HfTiMoNi [P4mm, No. 99] was studied in DFT (r2SCAN), where its electrical resistivity at 300 K equals 26.8 μΩ cm. Within TASK, Re$_{2}$MoS$_{4}$SeTe [Cm, No. 8] is found to have a reciprocal of the direction-averaged inverse hole effective mass of 0.913 m_0. Within DFT (r2SCAN), ordered ZnS$_{0.25}$Te$_{0.75}$ [Cm, No. 8] is found to have a V/N of 26.1 Å³/atom. Cu2SiO3 [Cmc21] (+0.8% biaxial strain in the (100) plane) was studied in r2SCAN+D3(BJ), where its theoretical VBM–CBM gap equals 1.51 eV. potassium metaborate [I-42d, No. 122] was studied in DFT-PBEsol (remark: without LO-TO splitting), where its highest phonon wavenumber at q = 0 (without LO–TO splitting) equals 1009 1/cm. MgZnSe2 [Pmc21] was studied in DFT (LDA), where its average electron effective mass equals 0.13 m_0. Within DFT-PBEsol, Li$_{2}$CdSnBr$_{6}$ [R3, No. 146] (biaxially strained by +1.5% in the (10-10) plane) is found to have an E$_{strain}$ of 1.406 meV per atom and a mean in-plane stress (negative in compression) of 0.559 GPa. Within DFT-PBEsol, Ga$_{4}$SnSb$_{2}$Te [I-42m, No. 121] (remark: without LO-TO splitting) is found to have a highest phonon wavenumber at q = 0 (without LO–TO splitting) of 232 1/cm.